At the r2SCAN+rVV10 level, a surface O atom (bonded to 2 Al, and to Hf of the adsorbate; accepting an H bond from O; level with the adsorbate-free surface's top heavy atom) beside the adsorbed product of the step O-H* + HfCl4 → O-HfCl3* + HCl on hydroxyl-covered (0001) face of alpha-Al$_{2}$O$_{3}$ bearing 15.3 bridged OH groups per square nanometre (adsorbed at an areal density of 0.73/nm²) (remark: the product may have lower forms) shows a shortest bond length O-Al of 1.83 Å, a longest bond length O-Al of 1.94 Å, a bond length O-Hf (to the adsorbate) of 1.98 Å and a hydrogen-bond length from H to its acceptor (accepted from O) of 2.24 Å.